DFT results

Within r2SCAN+rVV10, the reaction O-H* + SiMeCl3 → O-SiMeCl2* + HCl (first ligand exchange) on (101)-oriented alpha-cristobalite SiO₂ with a silanol number of 4.9 OH/nm2 (all single silanols) (1.63 nm² supercell) is found to have a highest occupied level of the slab relative to the vacuum level before the reaction of -8.31 eV, an E_LUMO of the slab vs. vacuum (before the step) of -1.60 eV, a vacuum-referenced highest occupied level of the reacted slab once any volatile product has desorbed of -8.16 eV and a lowest unoccupied energy level of the product slab with respect to vacuum, without any gaseous by-product of -1.46 eV.
The etch step (*Si)(*SiH)2SiH + H2O(g) + H2O(g) → (*Si)(*SiH)2Si(OH) + H2(g) + H2O(g) (H2O replacing H, with a second H2O as the proton's relay) on slab of Si(110) whose top-layer atoms are each capped with one H (1.25 nm² surface cell) was studied in r2SCAN+rVV10 (remark: its k-points omit Γ, so the gap may be too wide), where its highest occupied level of the slab relative to the vacuum level before reaction equals -5.31 eV, its energy of the lowest unoccupied state of the initial slab, referenced to vacuum equals -3.23 eV and its vacuum-referenced energy of the slab's highest occupied state after reaction and desorption of any volatile product equals -5.38 eV.
The etch step (*Si)2(*SiH)Ge(OH) + H2O(g) → (*Si)(*SiH)Ge(OH)2 + *SiH (H2O breaking the Ge-Si back bond) on Si0.5Ge0.5(100)-(2×1), with one H on each dimer atom (at the Ge that starts bonded to O at 1.81, Si at 2.40, Si at 2.42 and Si at 2.46 Å, whose 2.42 Å bond breaks, 1.22 nm² cell) was studied in r2SCAN+rVV10 (remark: its k-points omit Γ, so the gap may be too wide; one random arrangement of the alloy), where its highest occupied level of the slab relative to the vacuum level before reaction equals -5.10 eV and its energy of the lowest unoccupied state of the initial slab, referenced to vacuum equals -3.44 eV.
The etch step (*N)2(*NH)SiCl + HF(g) → (*N)2(*NH)SiF + HCl(g) (HF replacing Cl) on β-Si₃N₄(0001) slab covered with 6.0 Cl/nm² and 6.0 NH/nm² (1.50 nm² surface cell) was studied in r2SCAN+rVV10 (remark: one edge is a state of the slab's back), where its highest occupied level of the slab relative to the vacuum level before reaction equals -6.42 eV, its energy of the lowest unoccupied state of the initial slab, referenced to vacuum equals -1.85 eV and its vacuum-referenced energy of the slab's highest occupied state after reaction and desorption of any volatile product equals -6.41 eV.
In₂O₃(111) (bixbyite phase, fluorinated, 3.4 μ-F/nm²) + 0.6 adsorbed HF/nm² (1.78 nm² surface cell) was studied in r2SCAN+rVV10, where its HOMO level of the slab relative to vacuum equals -7.09 eV and its conduction band edge position of the slab vs. vacuum equals -5.34 eV.
Within r2SCAN+rVV10, initially bare NiO(100), after replacing 0.7 O per nm² by 2 Cl each (1.38 nm² cell) is found to have a HOMO level of the slab relative to vacuum of -5.34 eV and a conduction band edge position of the slab vs. vacuum of -3.87 eV.
The etch step (*Ge)3GeH + HF(g) + H2O(g) → (*Ge)3GeF + H2(g) + H2O(g) (HF replacing H, with H2O as the proton's relay) on Ge(111), with one H on each top Ge atom (1.25 nm² cell) was studied in r2SCAN+rVV10 (remark: its k-points omit Γ, so the gap may be too wide), where its highest occupied level of the slab relative to the vacuum level before reaction equals -4.69 eV, its energy of the lowest unoccupied state of the initial slab, referenced to vacuum equals -3.21 eV and its vacuum-referenced energy of the slab's highest occupied state after reaction and desorption of any volatile product equals -4.99 eV.